DFT results

Rh$_7$In$_3$ [C2/m, monoclinic] / PET-OMat-S (machine-learned potential) (remark: without LO-TO splitting) / highest phonon wavenumber at q = 0 (without LO–TO splitting) 216 cm⁻¹
Pd$_7$SiAl$_8$ [Fd$\bar{3}$m, cubic], far pair / r2SCAN+SOC (remark: doubtful: it includes the strain energy of another functional's geometry) / binding energy E$_b$ of the defect pair (negative for attraction) 0.504 eV
AuAgIn, (001)-oriented film, about 9 Å thick, with Sn for the outermost Au / DFT-PBEsol / computed bandgap energy 0.00 eV
YBi$_2$ScO$_6$ [P1, triclinic] / AM05 / computed bandgap energy 2.77 eV